PBE gives the (11-20) surface of In2CS (space group R3m) (7.7 Å film) a surface energy of 0.73 J/m².

PET-MAD-S 1.6 (machine-learned potential) gives the (010) facet of orthorhombic ordered W0.25Mo0.75 (space group Cmmm) (film 8.9 angstroms in thickness) a surface energy of 3.11 J/m².